DFT results

Crystal & Symmetry & System & Method & Remark & CBM depth below vacuum [eV] \\
\hline
Sr2LaSbO6(10-1) slab & P21/c & outermost layer O, subsurface O and O, from the bulk band edges & HSE06 & - & 0.85 \\
Mg3Ga2S6(10-11) slab & R3 & outermost layer half a plane of Ga, subsurface S, from the bulk band edges & r2SCAN & - & 4.22 \\
natrotantite (Na2Ta4O11) & - & (11-20) slab, outermost layer 2 O (out of TaO2), subsurface half a plane of O, 2 Ta, 2 O, Ta (out of TaO2) and 2 O, from the bulk band edges & r2SCAN & - & 3.67 \\
wurtzite-stannite Cu2HgGeS4(110) slab & - & outermost layer HgS, subsurface CuS, from the bulk band edges & r2SCAN & - & 4.56 \\
Sr3Ni2O6 & R-3c & (11-20) surface, ending in 2 Sr over 2 O, from the bulk band edges & r²SCAN+U & - & 1.66 \\
double perovskite Sr2DyRuO6(010) slab & - & outermost layer O, subsurface O and Sr, from the bulk band edges & HSE06 & 4f levels left out & 4.17 \\
Sr5CaSe6(131) slab & C2/m & outermost layer Sr5CaSe6, subsurface Sr5CaSe6, from the bulk band edges & r²SCAN+rVV10 & - & 2.24 \\
BaLa2NiO5(011) slab & Immm & outermost layer half a plane of Ba, subsurface O, from the bulk band edges & r²SCAN+U & - & 0.46 \\
LiAlSi & F-43m & (110) surface, ending in LiAlSi over LiAlSi, from the bulk band edges & HSE06 & - & 3.47 \\
silver(II) fluorosulfate(010) slab & P21/c & outermost layer half a plane of F, subsurface O, half a plane of O, S, S, O, O, 2 O (out of 3 O), half a plane of F and 2 Ag, from the bulk band edges & r2SCAN & - & 7.47 \\
BiInS3 & P21/m & (101) surface, ending in S over S and In, from the bulk band edges & r²SCAN+rVV10 & - & 4.72 \\
MnTe2S6(100) slab & C2/m & outermost layer S, subsurface Te, from the bulk band edges & HSE06 & - & 5.66 \\